Computed values

Task: estimate the RPBE//rev-vdW-DF2 result for CH3C(O)CHC(CH2)O/IrSi(011) (b < a < c setting, Si-terminated) with 15.3 Si/nm² preadsorbed (cell cross-section 1.57 nm^2) (remark: the same calculation in rev-vdW-DF2 missed its lab check on clean surfaces; the surface itself rearranges; an adsorbed state may be short-lived; the layer is metastable).
Answer: reaction energy to form it from the gases CH4, H2O and H2 5.76 eV and change in adsorption energy relative to the clean surface (positive = weaker binding) -0.22 eV